Simulation summary

crystal; system; method; remark; quadrupole coupling C_Q of ¹¹⁵In [MHz]; field-gradient asymmetry η
amorphous In-Zn oxide (In:Zn = 5:1); "In atom (bonded to 6 O; 3.65 Å from the defect) at interstitial H (charge -1; as H on metal; nearest metals In at 1.8 Å, In at 1.9 Å, In at 3.0 Å, In at 3.5 Å and Zn at 3.6 Å)"; r2SCAN; "such values missed their lab check, which had only other elements; a learned potential made the glass; usually not the lowest form at this charge"; -217; 0.09